Simulation summary

rubidium yttrium chloride (Rb3YCl6) [No. 148] / PET-MAD-S 1.6 (machine-learned potential) / E_form -2.46 eV per atom